First-principles data

formula	space group	system	method	remark	result
O interstitial at the asymmetric 22° (10 -9 -1 7)/(5 -11 6 7) grain boundary in hcp Ru	-	site at rank 114 of 136 in descending stability according to a machine-learned interatomic potential, solute atoms per area 0.84 nm⁻²	PBEsol	not checked against measurements	segregation energy, E_seg = E(segregated) − E(most stable site in bulk Ru) -0.42 eV
AlN(10-10) with 1 ML NH2 atop surface Al and 1 ML H atop surface N (one per site)	-	band of the antisymmetric N-H stretch of weakly hydrogen-bonded NH2 bonded to Al (4 modes per cell) at the reacting site before the step N-H* + Hf(NMe2)4 → N-Hf(NMe2)3* + HNMe2, cell area 0.9 nm²	rev-vdW-DF2	not checked against measurements	per-cell infrared absorption intensity for light polarized normal to the surface 1.4 km/mol
low quartz (silica)	-	C-on-Si substitution neighboring an interstitial Cu atom (C_{Si}–Cu_{i}), charge +2, C1 symmetry, local vibrational mode: the 2nd highest of 2	r2SCAN	its lab check passed, but had no case like this	change in harmonic wavenumber when the defect's carbon-12 atom is replaced by carbon-13 -36.9 cm⁻¹
gas-phase ion-pair formation e⁻ + AlCl(OtBu) → Al(OtBu)⁺ + Cl⁻ + e⁻	-	-	CCSD(T)//ωB97X-D3(BJ)	not checked against measurements	thermochemical threshold at 0 K 7.95 eV
the reaction CH3C(CH)CH2* → CH3C(CH)CH* + H* on Mo(110)	-	-	optB88-vdW//rev-vdW-DF2	not checked against measurements	ΔEr (each adsorbed species calculated separately) -0.43 eV
loss of the Cl ligand from Al(N(CH3)2)Cl* to form Al(N(CH3)2)* and Cl* on Al-terminated gamma-TiAl(110)	-	-	harmonic transition-state theory on r2SCAN+rVV10//rev-vdW-DF2	the same calculation in rev-vdW-DF2 missed its lab check on barriers; the slab's lower magnetic state isn't used	log10 k_fwd (s⁻¹) at 200 °C 2.7; log10 k_fwd (s⁻¹) at 300 °C 4.4; log10 k_fwd (s⁻¹) at 400 °C 5.7; log₁₀(k_−1/s⁻¹), reverse step, per site with θ = 1 for each reacting adsorbate, T = 300 °C 12.4
non-polar orthorhombic (Pbcn) HfO2 with Y on 12.5% of the cation sites and F on 6.25% of the anion sites	-	stress-free, one quasi-random Hf28Y4O60F4 cell	HSE06 on r2SCAN+rVV10 geometries	not checked against measurements	calculated bandgap (counting any defect levels) 6.7 eV
(111) intrinsic stacking fault in a zinc-blende Zn0.667Be0.333Se random alloy	-	no solute enrichment or depletion	HSE06 on r2SCAN geometries	the same calculation in r2SCAN missed its lab check	γSF 17.1 mJ/m²
gas-phase dissociation Y(vinyl)Cl2⁺ (rearranged) → Y(vinyl)Cl + Cl⁺	-	-	ωB97M-V//ωB97X-D3(BJ)	not checked against measurements	dissociation energy (T = 0 K) 9.66 eV
gas-phase dissociation MgH(NMe2)⁻ → MgH + NMe2⁻	-	-	ωB97M-V//ωB97X-D3(BJ)	not checked against measurements	dissociation energy (T = 0 K) 2.64 eV
dissociation of Ru(cyclo[CH2CHCHCHCHCH])(CO)3* into Ru(CO)3* and cyclo[CH2CHCHCHCHCH]* on the Al-terminated RuAl(100) surface	-	-	harmonic transition-state theory on rev-vdW-DF2	this method missed its lab check on barriers	log10 k_fwd (s⁻¹) at 200 °C 12.1; log10 k_fwd (s⁻¹) at 300 °C 12.3; log10 k_fwd (s⁻¹) at 400 °C 12.4; log₁₀(k_−1/s⁻¹), reverse step, per site with θ = 1 for each reacting adsorbate, T = 300 °C -5.4
gas-phase reaction BHI2 → BHI + I	-	-	RPBE//PBE0-D3(BJ)	not checked against measurements	reaction enthalpy at 298 K 314.9 kJ mol⁻¹
wurtzite gallium nitride	P6_3mc	Nb-on-Ga substitution (NbGa), charge +2, atom: N with 1 Nb at 1.95 Å and 3 Ga at 2.03 Å, 1.9 Å from the defect	HSE06 ΔSCF on r2SCAN geometries	such values missed their lab check	N 1s BE shift vs. pristine crystal 1.30 eV
amorphous HfO2 surface with an OH density of 6.7 nm⁻²	-	inhibitor layer of (dimethylamino)trimethylsilane (bound by SiMe3(NMe2) + H* → SiC3H9* + C2H7N), 1.19 nm² supercell, coverage of 0.8 molecules/nm²	r2SCAN+rVV10	one patch of a glass that a learned potential made; sensitive to the site	mean interatomic distance of the Si-O bonds to the surface 1.63 Å; mean Bader charge summed over the atoms of a molecule's largest adsorbed fragment 0.83 e; Δμ per cell vs. the uninhibited surface (positive for positive end outward) -0.01 e Å
gas-phase reaction Se(NMe2)2 + NH3 → Se(NH2)(NMe2) + HNMe2	-	-	PBE0-D3(BJ)//ωB97M-V	not checked against measurements; the barrier from the reactants' complex may be much higher	single-step enthalpy barrier at 298 K from separated reactants 125.9 kJ mol⁻¹
amorphous InGaZnO4 of low density (5.53 g/cm³)	-	O atom (bonded to 2 In and 1 Zn; 2.88 Å from the defect) at interstitial H (charge +1; as a hydroxyl; nearest metals Zn at 2.5 Å, Zn at 2.5 Å, In at 2.8 Å, Zn at 3.4 Å and In at 3.5 Å)	r2SCAN	such values missed their lab check; a learned potential made the glass	NQCC C_Q for ¹⁷O 4.96 MHz; quadrupole asymmetry parameter η 0.41
amorphous Ga2O3 (a-Ga2O3)	-	Ga atom (bonded to 5 O; to 4 O without the defect; 2.97 Å from the defect) at interstitial H (charge -1; as a hydroxyl; nearest metals Ga at 2.5 Å, Ga at 2.5 Å, Ga at 2.8 Å, Ga at 3.0 Å and Ga at 3.0 Å)	LAK on r2SCAN geometries	such values missed their lab check; a learned potential made the glass; metals trap two of the electrons, and in HSE06 such forms are almost never as stable as charge +1; includes a lasting rearrangement of the glass; the sign means little, as η is near 1	C_Q(⁷¹Ga) -18.1 MHz
pair of neutral Ge and I atoms in vacuum	-	lowest-lying state found, classical elastic scattering, repulsive part of the interaction, vs. relative kinetic energy	scalar-relativistic CCSD(T)	not checked against measurements	σMT(E = 100 eV) 4.87 Å²; σMT(E = 300 eV) 3.04 Å²
iron atom replacing tungsten next to a missing sulfur atom in a free-standing 2H-WS2 monolayer	-	-	r2SCAN+rVV10	not checked against measurements	binding energy Eb (energy cost of separating the pair) for neutral defects 1.29 eV
cubic zinc-blende Ga0.75Sc0.25N with 50% of the cations substituted by Al	-	fully relaxed Al24Sc12Ga12N48 supercell, one special quasi-random structure	r2SCAN+rVV10	-	cell volume normalised by the number of cation sites 23.09 Å^3
pair of neutral B and Sr atoms in vacuum	-	lowest potential curve found, separated-atom asymptote set to zero	scalar-relativistic MP2	not checked against measurements	energy relative to the separated atoms at R = 0.4 Å 827.8 eV; energy relative to the separated atoms at R = 0.45 Å 601.8 eV; energy relative to the separated atoms at R = 0.5 Å 448.3 eV; energy relative to the separated atoms at R = 0.6 Å 266.2 eV; energy relative to the separated atoms at R = 0.7 Å 168.0 eV; energy relative to the separated atoms at R = 0.8 Å 107.7 eV
the gas-phase dissociative electron attachment e⁻ + As(SiMe3)Cl2 → AsCl2 + SiMe3⁻	-	-	ωB97M-V//ωB97X-D3(BJ)	not checked against measurements	thermochemical threshold at 0 K 1.88 eV
amorphous In-Ga-O with In:Ga = 1:1	-	O atom (bonded to 1 In and 2 Ga; 3.33 Å from the defect) at interstitial H (charge -1; as a hydroxyl; nearest metals Ga at 2.5 Å, In at 2.6 Å, In at 2.8 Å, In at 2.9 Å and In at 3.0 Å)	LAK on r2SCAN geometries	such values missed their lab check; a learned potential made the glass; metals trap two of the electrons, and in HSE06 such forms are almost never as stable as charge +1; includes a lasting rearrangement of the glass	NQCC C_Q for ¹⁷O 5.18 MHz
the gas-phase dissociative ionization e⁻ + GaH3(NCMe) → GaH3 + MeCN⁺ + 2 e⁻	-	NCMe: acetonitrile	r2SCAN-D4//ωB97X-D3(BJ)	not checked against measurements	thermochemical threshold at 0 K 12.33 eV
amorphous In-Ga-Zn-O (In:Ga:Zn = 10:1:1)	-	O atom (neighbours In at 2.11 Å (which has 5 O), In at 2.25 Å (6 O), In at 2.25 Å (5 O), In at 2.30 Å (5 O)), quenched sample no. 4, free of defects, convolved with a 1 eV broadening function, energies calibrated on the observed peak of ZnO	r2SCAN with a full core hole	not checked against measurements; a learned potential made the glass	O K-edge absorption intensity at the top of peak 1 of 3 (as a cross section) 1.22 Mb; σ_abs at O K-edge peak 2 of 3 0.84 Mb; photoabsorption cross-section σ at the 3rd of 3 O K-edge peaks 0.59 Mb
the gas-phase dissociative ionization e⁻ + Hf(NEt2)2 → Hf(NEt2)⁺ + NEt2 + 2 e⁻	-	-	B2GP-PLYP-D3(BJ)//ωB97X-D3(BJ)	not checked against measurements	thermochemical threshold at 0 K 9.57 eV
Gd,Ta-codoped polar orthorhombic ZrO2 (Pca2₁) with 12.5% Gd and 12.5% Ta on the cation sites	-	at zero stress, one Zr24Gd4Ta4O64 SQS realization, spatially uniform switching, roles of polar and spacer layers exchanged	r2SCAN+rVV10	4f levels left out	transition-state cell volume normalized per cation site 34.59 Å^3; calculated bandgap (at the transition state) 4.2 eV
Yb-doped, O-deficient tetragonal Hf0.5Zr0.5O2 (P42/nmc) with Yb on 12.5% of cation sites and compensating vacancies on 3.12% of O sites	-	fully relaxed Hf14Zr14Yb4O62 supercell, one special quasi-random structure	r2SCAN	not checked against measurements; the tetragonal cell is distorted, and is tetragonal only on average	orientationally averaged ε∞ 4.78
amorphous In-Ga-Zn-O (In:Ga:Zn = 1:1:4)	-	O atom (bonded to 4 Zn; 3.21 Å from the defect) at interstitial H (charge -1; as a hydroxyl; nearest metals Ga at 2.4 Å, Zn at 2.5 Å, Zn at 2.6 Å, Ga at 2.8 Å and Ga at 3.0 Å)	r2SCAN	not checked against measurements; a learned potential made the glass; it may ionize in a larger cell; metals trap two of the electrons, and in HSE06 such forms are almost never as stable as charge +1; without the cell's charged background, about 0.2 eV higher per unit of positive charge; with the core hole its sign may differ	ΔEB(O 1s, initial state) with respect to the pristine-film O average -0.03 eV; initial-state contribution to the O 1s binding energy shift, referenced to the same atom with no defect present -0.05 eV
RuH(PF3)* → RuH* + PF3* step on ruthenium/silicon-terminated CsCl-type RuSi(110)	-	-	RPBE//rev-vdW-DF2	-	ETS − EIS, with the adsorbed reactant as initial state 1.19 eV
bixbyite In2O3	Ia-3	Hf on In's site, C2-symmetric In site, charge +1, no free-carrier scattering, 1e20 defects/cm³	HSE06 (partly with r2SCAN force constants) + T-matrix and Boltzmann transport	the same calculation in r2SCAN missed its lab check on dopants that give free carriers	κ_lat at 300 K with the defects modeled as pure mass disorder 12.3 W/(m·K)
Al in place of one Sc atom 0.2 Å below the Al/Sc-terminated Al3Sc(111) surface	-	-	rev-vdW-DF2	-	vertical position of Al above the clean surface's outermost atoms 0.07 Å; deviation of the aluminum atom from the regular lattice position 0.31 Å; interatomic distance between Al and the closest other Al 2.87 Å; Bader effective charge of Al 0.10 e; maximum host-atom displacement 0.09 Å